When a pair made of an yttrium-for-hafnium substitution and a fluorine-for-oxygen substitution in monoclinic HfO<sub>2</sub> (lowest-energy configuration for each charge state) is calculated with HSEsol (remark: the supercell may bias an open shell's anisotropy; not checked against measurements), the lowest principal value of the elastic dipole tensor for q = +1, E<sub>F</sub> = E<sub>VBM</sub> (positive = expansive) is 3.4 eV, the P<sub>2</sub> (principal elastic dipole components ordered P<sub>1</sub> ≤ P<sub>2</sub> ≤ P<sub>3</sub>, positive = expansive), q = +1, E<sub>F</sub> = E<sub>VBM</sub> is 9.1 eV and the highest principal component of the elastic dipole tensor, P<sub>max</sub> (charge state +1, Fermi level at the valence band maximum, positive for expansion of the host) is 9.8 eV.

We ran HSE06 hybrid DFT on a pair made of an aluminum vacancy and a calcium-for-aluminum substitution in θ-Al<sub>2</sub>O<sub>3</sub> in C2/m (in the lowest-energy configuration along its migration path) (remark: depends on the cell's size; a rival form or path lies close; not checked against measurements) and found that its lowest principal value of the elastic dipole tensor for q = -4, E<sub>F</sub> = E<sub>VBM</sub> (positive = expansive) is -2.1 eV, its P<sub>2</sub> (principal elastic dipole components ordered P<sub>1</sub> ≤ P<sub>2</sub> ≤ P<sub>3</sub>, positive = expansive), q = -4, E<sub>F</sub> = E<sub>VBM</sub> is 17.6 eV and its highest principal component of the elastic dipole tensor, P<sub>max</sub> (charge state -4, Fermi level at the valence band maximum, positive for expansion of the host) is 36.5 eV.

When Fe on Ga's site next to interstitial F in wurtzite GaN in P63mc (in its lowest form at each charge) is calculated with HSE06 hybrid DFT (remark: not checked against measurements), the lowest principal value of the elastic dipole tensor for q = -1, E<sub>F</sub> = E<sub>VBM</sub> (positive = expansive) is 10.7 eV, the P<sub>2</sub> (principal elastic dipole components ordered P<sub>1</sub> ≤ P<sub>2</sub> ≤ P<sub>3</sub>, positive = expansive), q = -1, E<sub>F</sub> = E<sub>VBM</sub> is 11.0 eV and the highest principal component of the elastic dipole tensor, P<sub>max</sub> (charge state -1, Fermi level at the valence band maximum, positive for expansion of the host) is 12.9 eV.

When a pair made of a carbon vacancy and a sulfur-for-carbon substitution in 4H-SiC (lowest-energy configuration for each charge state) is calculated with HSE06 hybrid DFT (remark: not checked against measurements), the lowest principal value of the elastic dipole tensor for q = +1, E<sub>F</sub> = E<sub>VBM</sub> (positive = expansive) is -5.9 eV, the P<sub>2</sub> (principal elastic dipole components ordered P<sub>1</sub> ≤ P<sub>2</sub> ≤ P<sub>3</sub>, positive = expansive), q = +1, E<sub>F</sub> = E<sub>VBM</sub> is 14.8 eV and the highest principal component of the elastic dipole tensor, P<sub>max</sub> (charge state +1, Fermi level at the valence band maximum, positive for expansion of the host) is 22.6 eV.